Simulation summary

Formula & Symmetry & System & experiment & Theory & Result \\
\hline
BaInGa3 intermetallic & I-4m2 & +2% biaxial strain in the (001) plane & - & PET-MAD-S 1.6 (machine-learned potential) & lowest optical phonon frequency at Γ (imaginary shown as negative) 61.61 cm^-1 \\
cobalt bismuth sulfide CoBiS & Pmn2_1 & +0.75% biaxial strain in the (010) plane & - & HSE06 hybrid DFT & lowest optical phonon frequency at Γ (imaginary shown as negative) 89.67 cm^-1 \\
molybdenum aluminum boride MoAlB4 & P6/mmm & - & - & HSE06 hybrid DFT & lowest optical phonon frequency at Γ (imaginary shown as negative) 143.2 cm^-1 \\
hexagonal La2O3 & P-3m1 & -0.75% uniaxial strain along [1-100] & unstrained La2O3 (P-3m1): electronic permittivity = 4 (from refractive index squared), refractive index = 2 & r2SCAN meta-GGA & lowest optical phonon frequency at Γ (imaginary shown as negative) 101.9 cm^-1; direction-averaged optical dielectric constant 4.449; n_avg (long-wavelength limit, mean over directions) 2.109 \\
Rb2TiCl4Br2 & I4/mmm & - & - & DFT (PBEsol) & lowest optical phonon frequency at Γ (imaginary shown as negative) 19.60 cm^-1; direction-averaged optical dielectric constant 3.698; n_avg (long-wavelength limit, mean over directions) 1.923 \\
calcium strontium germanide CaSrGe & F-43m & - & - & DFT (PBEsol) & lowest optical phonon frequency at Γ (imaginary shown as negative) 134.6 cm^-1; lattice thermal conductivity at 300 K, averaged over x, y and z 2.666 W/mK; isotropic average of the lattice thermal conductivity tensor at 300 K in the absence of isotopic disorder 2.689 W/mK \\
alpha-Bi & - & -1.6% biaxial strain in the (11-20) plane & - & HSE12 & lowest optical phonon frequency at Γ (imaginary shown as negative) 94.89 cm^-1 \\
hafnium nitride Hf2N & Pnnm & - & - & SevenNet-0 (machine-learned potential) & lowest optical phonon frequency at Γ (imaginary shown as negative) 68.68 cm^-1 \\
Al4PAs2Sb & R3m & +3% uniaxial strain along [0001] & - & DFT (PBEsol) & lowest optical phonon frequency at Γ (imaginary shown as negative) 48.73 cm^-1; lattice thermal conductivity at 300 K, averaged over x, y and z 24.56 W/mK; lattice thermal conductivity κ_⊥ (normal to c) at 300 K 29.43 W/mK; isotropic average of the lattice thermal conductivity tensor at 300 K in the absence of isotopic disorder 24.74 W/mK \\
hafnium selenide HfSe2 & R-3m & on the lattice of TiSe2 & - & rVV10 & lowest optical phonon frequency at Γ (imaginary shown as negative) 96.47 cm^-1 \\
GePb2C2Sn & P3m1 & - & - & DFT-LDA & lowest optical phonon frequency at Γ (imaginary shown as negative) 36.81 cm^-1 \\
magnesium cadmium zinc telluride MgCd2ZnTe4 & Pmm2 & - & - & r2SCAN meta-GGA & lowest optical phonon frequency at Γ (imaginary shown as negative) 36.09 cm^-1; lattice thermal conductivity at 300 K, averaged over x, y and z 5.370 W/mK; isotropic average of the lattice thermal conductivity tensor at 300 K in the absence of isotopic disorder 5.484 W/mK \\